Within HSE06 hybrid DFT, the Sc-Pt-Ni-Al compound Sc4PtNi2Al (space group R-3m, rhombohedral) is found to have a calculated band gap of 0.00 eV. Na3NiO2 (space group P42/mnm) was studied in LDA+SOC, where its net moment equals 0.17 μB per atom. Within r2SCAN meta-GGA, the Y-Co-Cu-Pd compound Y4CoCuPd (space group P2/m, monoclinic) is found to have an elastic Debye temperature of 249.7 K. the strontium palladium iron arsenide SrPdFeAs2 (space group F222, orthorhombic) was studied in MS-B86bl (remark: doubtful: it includes the strain energy of another functional's geometry), where its energy of formation equals -0.65 eV per atom. Rb3ReO4 (space group Imm2) (+1.2% uniaxial strain along [001]) was studied in DFT (PBEsol), where its lattice constant a equals 6.387 Å, its lattice constant b equals 9.081 Å, its lattice constant c equals 6.051 Å, its density equals 4.793 g/cm³, its mean distance to the nearest neighbour equals 2.159 Å and its shortest distance from Re to its first shell of neighbours equals 1.797 Å. Within PBE0-1/3, ordered Hg0.5Cd0.5Se0.5Te0.5 (space group Pmm2, orthorhombic) (Pmm2 ordered phase, 67% dissimilar pairs) is found to have a calculated band gap of 1.53 eV. Sc2Pt8Bi (space group P4/mmm) was studied in r2SCAN meta-GGA, where its volume equals 17.3 Å³ per atom. Within HISS, Ga5Sb2AsSe3 (space group Pmm2, orthorhombic) is found to have a calculated band gap of 1.22 eV. CsSrCO3F (space group P-6m2) was studied in DFT (PBEsol) (remark: doubtful), where its hole mass (harmonic mean over directions) equals 2.020 m_e. Within HSE06 hybrid DFT, InGa3Al2N6 (space group C222) (-2% biaxial strain in the (001) plane) is found to have a calculated smallest direct gap of 3.106 eV. the Rh-Co compound Rh5Co (space group P-3m1, trigonal) was studied in rVV10, where its longitudinal speed of sound in a polycrystal equals 5.999 km/s, its transverse speed of sound in a polycrystal equals 3.419 km/s and its elastic Debye temperature equals 469.5 K. the Pd-Pt-Ni compound Pd3PtNi6 (space group Cm, monoclinic) (Cm ordered phase, 36% dissimilar pairs) was studied in HSE06 hybrid DFT (remark: doubtful: it includes the strain energy of another functional's geometry), where its energy relative to the Pm order with 54% unlike pairs equals -11.58 meV/atom. Within r²SCANh, the strontium platinum oxide SrPtO3 (space group Cmcm, orthorhombic) is found to have a calculated band gap of 2.39 eV. Within PET-OMat-S (machine-learned potential), the titanium aluminum phosphide Ti6Al2P (space group P-62m, hexagonal) is found to have a bulk modulus of 120 GPa. Within DFT-LDA, AlB2-type VB2 (space group P6/mmm) (-2.4% biaxial strain in the (0001) plane, other dimensions held) (remark: without LO-TO splitting) is found to have a top optical phonon of 1047 cm⁻¹. Rb2InH5 (space group P4/mmm) was studied in DFT (PBEsol), where its elastic constant C13 equals 9.84 GPa, its elastic constant C33 equals 55.51 GPa, its elastic constant C44 equals 13.05 GPa, its Poisson's ratio (Hill average) equals 0.221, its longitudinal speed of sound in a polycrystal equals 3.212 km/s and its transverse speed of sound in a polycrystal equals 1.922 km/s. the cobalt niobium germanide Co2NbGe2 (space group P4/mbm, tetragonal) was studied in DFT (PBEsol) (remark: doubtful), where its density of states within about 0.2 eV of the Fermi level equals 0.780 states/eV per atom. Within HSE06 hybrid DFT, Sc4SnSbTe2 (space group P2/m, monoclinic) is found to have an energy of formation of -1.14 eV per atom. An isolated sheet of zinc dichloride (ε_biax = -0.75% in plane) was studied in PBEsol+U, where its ionization potential equals 7.78 eV. Within DFT-LDA, Ni7Ge2Si2 (space group P3m1) (at 9 GPa) is found to have a density of states within about 0.4 eV of the Fermi level of 0.487 states/eV per atom. ZnCd5Se3Te3 (space group Pm) was studied in SevenNet-0 (machine-learned potential), where its volume equals 31.9 Å³ per atom. Within DFT (PBEsol), the W-Cr-Ni compound WCrNi6 (space group Pmm2, orthorhombic) is found to have a volume of 11.0 Å³ per atom. Within HSE06 hybrid DFT, the uranium iridium boride UIr3B2 (space group P6/mmm, hexagonal) is found to have a density of states within about 0.2 eV of the Fermi level of 0.208 states/eV per atom, a spin polarisation near the Fermi level of 2.26 % and a largest spin moment on one atom of 2.029 μB. the Fe-Co-Pd compound FeCo2Pd (space group P4/mmm, tetragonal) was studied in vdW-DF-cx, where its density of states within about 0.2 eV of the Fermi level equals 0.916 states/eV per atom, its mean Fermi velocity equals 3.410 10⁵ m/s, its spin polarisation near the Fermi level equals -65.57 % and its largest spin moment on one atom equals 2.731 μB. Within DFT (PBEsol), SrSiOSe2 (space group P212121, orthorhombic) is found to have a calculated band gap of 3.19 eV. SiPtGe (space group Pnma) was studied in r²SCAN-L (remark: doubtful: it includes the strain energy of another functional's geometry), where its energy of formation equals -0.18 eV per atom. Within vdW-DF-cx, the Ba-La-Fe-Co compound Ba3La6Fe2Co (space group P-31m, trigonal) is found to have a density of states within about 0.4 eV of the Fermi level of 1.170 states/eV per atom. YCo2NiGa4 (space group R-3m) was studied in HISS, where its volume equals 14.6 Å³ per atom. Au4MnNiGe2S8 (space group Amm2, orthorhombic) was studied in DFT (PBEsol), where its energy of formation equals -0.15 eV per atom. Within DFT (PBEsol), ordered Ga0.6Al0.4P0.4Sb0.6 (space group I-4m2, tetragonal) is found to have a volume of 25.1 Å³ per atom. the rubidium silver fluoride Rb2AgF5 (space group P4/mmm, tetragonal) (uniaxial strain ε = -1% along [100]) was studied in DFT-LDA, where its density of states within about 0.2 eV of the Fermi level equals 0.548 states/eV per atom, its energy relative to the unstrained cell equals 0.117 meV/atom and its uniaxial stress, positive in tension equals -0.476 GPa. FeGe2 (space group P4/mmm) (spins alternating (110) planes) was studied in DFT (PBEsol), where its density equals 7.899 g/cm³ and its mean distance to the nearest neighbour equals 2.457 Å. Experimentally, FeGe2 (tetragonal, I4/mcm) has a density of 7.7 g/cm³.